Calculated properties

| Crystal | System | Theory | Remark | Result |
|---|---|---|---|---|
| the reaction Ta(HN(CH3)2)(NH2)* → Ta(NH2)* + HN(CH3)2* on N-terminated ε-TaN(10-11) | - | optB88-vdW//rev-vdW-DF2 | this method puts whole depositions too far uphill | Δ_rE for separately adsorbed species -0.26 eV |
| fluorosilicate glass (SiOF) with 7 atomic percent fluorine (model composition Si36F8O68) | reaction Si-O + H2 → Si-H + H-O of one molecule with one Si-O bond, one bond picked for low TS energy, r = 1.62 Å, attacked Si coordination: 1 F + 3 O, leaving O coordination: 2 Si, angle at leaving atom: 122° | r2SCAN on r2SCAN+rVV10 geometries | the same calculation in r2SCAN+rVV10 missed its lab check on reaction energies; the glass is a bond-switching model | ΔE_rxn (vs. free molecule + empty glass, negative = favourable) 1.24 eV |
| clean Ru(0001) | reaction SiH2(NEt2)2 → SiH(NEt2)2* + H* (SiH2(NEt2)2 = bis(diethylamino)silane) at a full inhibitor layer of (dimethylamino)trimethylsilane (bound by SiMe3(NMe2) → SiC5H14N* + ½ H2; 1.9 per nm²), cell footprint 1.57 nm² | optB88-vdW//r2SCAN+rVV10 | not checked against measurements; the inhibitors move aside, over an unknown barrier | reaction energy to the adsorbed products, relative to the separated reactants -1.42 eV |
| reaction Al(N(CH3)2)(CH3)* → Al(N(CH3)2)* + CH3* on Mo(111) | - | r2SCAN+rVV10//rev-vdW-DF2 | this method puts whole depositions too far uphill | Δ_rE for separately adsorbed species -0.08 eV |
| cyclo[CCH2CH2CHCCH2CH2CH]* → cyclo[CCH2CH2CHCCHCH2CH]* + H* on Ir(111) | - | RPBE//rev-vdW-DF2 | not checked against measurements | Δ_rE for separately adsorbed species -0.30 eV |
| the reaction Ni(dmap)* → Ni(CH3N(CH2)CH2CH(CH3)O)* + H* on Ni(111) | dmap: 1-dimethylamino-2-propoxide | rev-vdW-DF2 | this method puts whole depositions too far uphill | Δ_rE for separately adsorbed species 0.02 eV |
| reaction Ti(CH3)2(Cp)* → Ti(CH3)(Cp)* + CH3* on N/Ti-terminated TiN(100) | - | r2SCAN+rVV10//rev-vdW-DF2 | this method puts whole depositions too far uphill | Δ_rE for separately adsorbed species 0.56 eV |
| reaction Ru(C6H6)(chd)* → Ru(cyclo[CH2CHCHCHCHCH])(C6H6)* + H* on Ru/Si-terminated CsCl-type RuSi(110) | chd: 1,3-cyclohexadiene | r2SCAN+rVV10//rev-vdW-DF2 | this method puts whole depositions too far uphill | Δ_rE for separately adsorbed species -0.67 eV |
| bond scission of adsorbed Al(CH3)I2 that gives Al(CH3)I* and I* on copper (111) | - | r2SCAN+rVV10//rev-vdW-DF2 | this method puts whole depositions too far uphill; a bond is so stretched that an adsorbate may be little more than its pieces | Δ_rE for separately adsorbed species -0.06 eV |
| (2×1)-reconstructed Si(100) carrying one H on every dimer atom | etch step F2(g) → F (on a further Si and a further Si) + F (on the site's own Si), with the surface's Si-Si and Si-Ge parted (the first reaction of F2 near the Si-Ge back bond of (*Ge)2(*GeH)SiH; Ge in place of three of the site's Si neighbours), simulation cell with a 1.18 nm² cross-section parallel to the surface | rev-vdW-DF2//r2SCAN+rVV10 | not checked against measurements | energy of the product relative to the separated reactants -5.62 eV |
| reaction Mo((CH3)3CNH)((CH3)3CN)(NH)* → Mo((CH3)3CN)(NH)* + (CH3)3CNH* on Mo/N-terminated β-Mo2N(001) | - | r2SCAN+rVV10//rev-vdW-DF2 | this method puts whole depositions too far uphill; the program warned about an electronic state | Δ_rE for separately adsorbed species -0.09 eV |
| monoclinic ZrO2(-111) ALD starting surface with 4.5 bridging hydroxyls (OH) per nm² | reaction O-H* + HfCl4 → O-HfCl3* + HCl (first ligand exchange), cell cross-section 1.33 nm² parallel to the surface | RPBE//r2SCAN+rVV10 | not checked against measurements | reaction energy ΔE, separated reactants → separated products -0.29 eV; reaction energy from separated reactants to adsorbed products, before desorption -0.39 eV; desorption energy of the gaseous product 0.10 eV |